DFT results

cubic CaF2, Cr(i) / DD-RSH-CAM / dNN(Cr–Ca) at q = -4 2.66 angstrom